TiTa (space group Cmmm, orthorhombic) by PBE -> density of states at the Fermi energy 1.832 states/eV per atom, average Fermi velocity 3.508 10⁵ m/s
BaSnO2S (space group P4/mmm, tetragonal) by PBE+D3(BJ) -> density of states at the Fermi energy 0.135 states/eV per atom
FeNbSe4 (space group Cm, monoclinic) by PBE+rVV10L -> density of states at the Fermi energy 0.330 states/eV per atom
Al2PN (space group P-4m2), on the lattice of Ga2PN by revPBE -> density of states at the Fermi energy 0.070 states/eV per atom
PbGe (space group F-43m, cubic), at 4 GPa by PW91 -> density of states at the Fermi energy 0.146 states/eV per atom
ReTe2 (space group R3m, rhombohedral), at 1.5 GPa by LDA -> density of states at the Fermi energy 0.887 states/eV per atom, average Fermi velocity 2.284 10⁵ m/s
MnP-type NiSi (space group Pnma, orthorhombic) by PBEsol -> density of states at the Fermi energy 0.260 states/eV per atom
1T-PtSe2 (space group P-3m1) by PBE+D3(BJ) -> density of states at the Fermi energy 0.258 states/eV per atom
TiNbN2 (space group P3m1, trigonal) by r2SCAN -> density of states at the Fermi energy 0.671 states/eV per atom, average Fermi velocity 3.088 10⁵ m/s
Fe2Co2PdPtMnNi (space group R3m, rhombohedral) by PBE -> density of states at the Fermi energy 1.185 states/eV per atom, spin polarisation in the vicinity of the Fermi level -67.79 %, max. atomic spin moment ms 3.359 Bohr magnetons
Si5Ge2CSn2 (space group Imm2, orthorhombic), at 6 GPa by PBE -> density of states at the Fermi energy 0.123 states/eV per atom
SnCuO2 (space group Cm, monoclinic) by r2SCAN+rVV10 -> density of states at the Fermi energy 0.259 states/eV per atom
Ta2NbC3 (space group P-3m1) by LDA (remark: doubtful) -> density of states at the Fermi energy 0.299 states/eV per atom
MoSn2 (space group I4/mmm, tetragonal) by PBE -> density of states at the Fermi energy 0.183 states/eV per atom, average Fermi velocity 2.949 10⁵ m/s, polycrystalline shear modulus in the Voigt-Reuss-Hill approximation 81.69 GPa, VRH Young's modulus 197.8 GPa, single-crystal elastic constant C11 198.9 GPa, single-crystal elastic constant C12 81.42 GPa
Mn2PBr (space group P3m1, trigonal) by rVV10 -> density of states at the Fermi energy 0.494 states/eV per atom, average Fermi velocity 1.891 10⁵ m/s, spin polarisation in the vicinity of the Fermi level -35.79 %, max. atomic spin moment ms 3.385 Bohr magnetons
Mn2AsBr (space group P3m1, trigonal), at 4 GPa by LDA -> density of states at the Fermi energy 0.821 states/eV per atom, average Fermi velocity 1.557 10⁵ m/s, max. atomic spin moment ms 3.046 Bohr magnetons
HfZr2CN2 (space group P3m1, trigonal), at 6 GPa by TPSS -> density of states at the Fermi energy 0.304 states/eV per atom
ZnSiPAs (space group R3m, rhombohedral), -2% biaxial strain in the (0001) plane by PBE -> density of states at the Fermi energy 0.302 states/eV per atom, average Fermi velocity 4.517 10⁵ m/s, energy relative to the unstrained structure 7.885 meV/atom, mean in-plane normal stress in the tension-positive convention -2.972 GPa
Cu2CdSnSe4 (space group P-3m1, trigonal), at 5 GPa by r2SCAN (remark: doubtful) -> density of states at the Fermi energy 0.526 states/eV per atom
TaVO4 (space group Cmmm, orthorhombic), +1.6% biaxial strain in the (001) plane by LDA -> density of states at the Fermi energy 0.499 states/eV per atom, spin polarisation in the vicinity of the Fermi level 85.72 %, max. atomic spin moment ms 1.400 Bohr magnetons
RuNiAl2 (space group P4/mmm, tetragonal), +2.4% uniaxial strain along [001] by PBEsol -> density of states at the Fermi energy 0.352 states/eV per atom, average Fermi velocity 5.365 10⁵ m/s, energy relative to the unstrained structure 5.608 meV/atom, uniaxial stress σ (positive in tension) 5.732 GPa
Mn2FeCo (space group P4/mmm, tetragonal) by LDA (VWN) -> density of states at the Fermi energy 1.089 states/eV per atom, average Fermi velocity 2.107 10⁵ m/s, spin polarisation in the vicinity of the Fermi level 71.42 %, max. atomic spin moment ms 2.110 Bohr magnetons
RuWC2 (space group P3m1, trigonal) by PBE (remark: doubtful) -> density of states at the Fermi energy 0.352 states/eV per atom
TaZrSi2 (space group R-3m, rhombohedral), +2% biaxial strain in the (0001) plane by PBEsol -> density of states at the Fermi energy 0.553 states/eV per atom, energy relative to the unstrained structure 4.292 meV/atom, mean in-plane normal stress in the tension-positive convention 2.023 GPa
ThCr2Si2-type BaCo2As2 (space group I4/mmm) by PBEsol -> density of states at the Fermi energy 0.902 states/eV per atom, spin polarisation in the vicinity of the Fermi level 29.52 %, max. atomic spin moment ms 0.300 Bohr magnetons
TaV2MoCN3 (space group P3m1, trigonal), -2.4% biaxial strain in the (0001) plane by PBEsol -> density of states at the Fermi energy 0.282 states/eV per atom
SrCd2Sb2 (space group P-3m1) by PBEsol -> density of states at the Fermi energy 0.018 states/eV per atom
RuRh (space group P2/m, monoclinic) by r2SCAN -> density of states at the Fermi energy 1.049 states/eV per atom
SrEuTi2O6 (space group Fm-3m, cubic), at 9 GPa by PBEsol -> density of states at the Fermi energy 0.406 states/eV per atom, spin polarisation in the vicinity of the Fermi level 64.29 %, max. atomic spin moment ms 6.459 Bohr magnetons
PdPbBi (space group I4mm, tetragonal) by LDA (VWN) -> density of states at the Fermi energy 0.421 states/eV per atom, average Fermi velocity 8.629 10⁵ m/s
SnCdTe2 (space group P4/nmm, tetragonal), at 4 GPa by r2SCAN -> density of states at the Fermi energy 0.185 states/eV per atom
Sc2Zn2CP2 (space group P-6m2, hexagonal), -3.6% biaxial strain in the (0001) plane by PW91 -> density of states at the Fermi energy 0.184 states/eV per atom